Simulation summary

ordered WS1.5Se0.5 (Pmn2_1), Bi_{Se}, 1-in-4 replacement by GGA-PBE (remark: doubtful: the moment doesn't fit the electron count, so bands are partly filled on this k-mesh) -> cell spin magnetic moment 0.713 μB, largest atomic spin magnetic moment 0.194 μB
ZrSiC2 (P3m1), neutral Zr vacancy (site 2 of 3), 36-atom cell by GGA-PBE (remark: doubtful) -> cell spin magnetic moment 0.483 μB, largest atomic spin magnetic moment 0.062 μB
ordered MoS1.5Se0.5 (P-3m1), Bi_{Se}, 1-in-6 replacement by LDA (remark: doubtful) -> cell spin magnetic moment 0.458 μB, largest atomic spin magnetic moment 0.067 μB
Na4SeSO8 (F222), V_{Na}^× (site 2 of 2), 28-atom supercell by r²SCAN -> cell spin magnetic moment 1 μB, largest atomic spin magnetic moment 0.143 μB
ordered Sc0.75In0.25N (Pmmm), Zn_{In}, 1-in-4 replacement by GGA-PBE (remark: doubtful) -> cell spin magnetic moment 0.178 μB, largest atomic spin magnetic moment 0.021 μB
zinc tin trioxide (R32), In_{Sn}, 1-in-8 replacement by GGA-PBEsol (remark: doubtful: the moment doesn't fit the electron count, so bands are partly filled on this k-mesh) -> cell spin magnetic moment 0.869 μB, largest atomic spin magnetic moment 0.071 μB
Hf3GeO8 (P-43m), V_{Hf}^×, 24-atom supercell by GGA-PBE -> cell spin magnetic moment 4 μB, largest atomic spin magnetic moment 0.483 μB
IrCo2Ni3Al6 (Fmmm), Cu substituting for Ni (8-fold site), 1 in 6 by revTPSS (remark: doubtful) -> cell spin magnetic moment 2.888 μB, largest atomic spin magnetic moment 0.697 μB
defect chalcopyrite CdAl2Te4 (I-4), V_{Al}^× (site 2 of 2), 35-atom supercell by GGA-PBE (remark: doubtful: the moment doesn't fit the electron count, so bands are partly filled on this k-mesh) -> cell spin magnetic moment 0.747 μB, largest atomic spin magnetic moment 0.097 μB
AuAlC2N4 (C2/m), B_{C}, B doping level: 16.7% by GGA-PBE (remark: doubtful) -> cell spin magnetic moment 0.134 μB, largest atomic spin magnetic moment 0.018 μB
BiSbN2F2 (C2/c), V_{Sb}^×, 24-atom supercell by PBE+D3 (remark: doubtful) -> cell spin magnetic moment 0.083 μB, largest atomic spin magnetic moment 0.011 μB
ordered Ga0.5Al1.5O3 (R3), V_{Al}^× (site 3 of 3), 40-atom supercell by LDA -> cell spin magnetic moment 2.999 μB, largest atomic spin magnetic moment 0.317 μB
LiH (I4/mmm), Pb substituting for Li, under -1% of biaxial strain in the (001) plane, 1 in 27 by HSE (remark: doubtful) -> cell spin magnetic moment 0.250 μB, largest atomic spin magnetic moment 0.061 μB
KBBF (KBe2BO3F2) (R32), V_{K}^×, 36-atom supercell by GGA-PBEsol -> cell spin magnetic moment 0.963 μB, largest atomic spin magnetic moment 0.071 μB
ordered MoS1.5Te0.5 (P3m1), As_{Te}, 1-in-4 replacement by LDA (remark: doubtful) -> cell spin magnetic moment 0.000 μB, largest atomic spin magnetic moment 0.000 μB
PbGeSi14 (P-42m), Al_{Si} (site 5 of 5), 1-in-28 replacement by GGA-PBEsol (remark: doubtful) -> cell spin magnetic moment 0.002 μB, largest atomic spin magnetic moment 0.000 μB